monoclinic Lu2InSn3O6 in C2/m, monoclinic, -3% biaxial strain in the (010) plane, other dimensions held; DFT-HSE06; calculated band gap 0.0 eV
InAl3PAs3 in Pmm2, at 4 GPa; r2SCAN+D3(BJ)-ATM (remark: without LO-TO splitting); highest zone-center phonon frequency 444 cm-1
rhombohedral MgGeN2 in R3m, rhombohedral, +0.5% uniaxial strain along [0001]; DFT-HSE06; volume 12 Å³/atom
rhombohedral YOI in R-3m, rhombohedral; r2SCAN+D3(BJ); formation energy -3.1 eV/atom
Ga5AsSb4 in I-4m2; DFT-PBEsol; formation energy -0.1 eV/atom
Sb3AlN3P in P3m1, on the lattice of In3AlN3P; HISS+SOC; calculated band gap 0.0 eV
trigonal In5GaAs3Sb3 in P3m1, trigonal; DFT-r2SCAN; lowest optical phonon at the zone centre (negative if imaginary) 25.06 cm⁻¹; mean lattice thermal conductivity at 300 K 7.467 W/(m K); lattice thermal conductivity across the c axis at 300 K 7.933 W/(m K); mean lattice thermal conductivity at 300 K with a single isotope of each element 7.491 W/(m K)
Ta2NbMoC3 in R3m; r2SCAN+D3(BJ)+SOC; density of states within about 0.2 eV of the Fermi level 0.421 states/eV per atom
monoclinic Ca2ZnO2Br2 in C2/m, monoclinic; DFT-r2SCAN; mean distance from the Ca site to its 3 nearest neighbours 2.277 Å
monoclinic Sb2SO6 in C2/c, monoclinic, -1.5% biaxial strain in the (010) plane; DFT-PBEsol; volume 13 Å³/atom
Hf2PtAl3 in Cmmm; PET-OMat-S (machine-learned potential) (remark: without LO-TO splitting); highest zone-center phonon frequency 312 cm-1
tetragonal Cs2TaOF5 in I4mm, tetragonal; DFT-PBEsol (remark: doubtful); hole mass (harmonic mean over directions) 3.632 m_e
Y3LuNi4Sb4 in P-43m; PET-OMat-S (machine-learned potential); shear modulus (Hill average) 60.39 GPa; Young's modulus (Hill average) 148.9 GPa; highest zone-centre vibration of the computed cell 201.3 cm⁻¹; energy of mixing from YNiSb and LuNiSb in the F-43m structure 1.105 meV/atom; Poisson's ratio (Hill average) 0.233; longitudinal speed of sound in a polycrystal 4.773 km/s
tetragonal Cs2GeF4Br2 in I4/mmm, tetragonal; DFT (LDA); elastic constant C11 41.12 GPa; elastic constant C12 13.72 GPa; elastic constant C13 17.66 GPa; elastic constant C33 28.93 GPa; elastic constant C44 -3.66 GPa; highest zone-centre vibration of the computed cell 567.8 cm⁻¹
monoclinic CaCu2Sn2 in C2/m, monoclinic; DFT-HSE06 (remark: without LO-TO splitting); highest zone-center phonon frequency 213 cm-1
rhombohedral CdIn4P4Se in R3m, rhombohedral; DFT-HSE06; calculated band gap 1.2 eV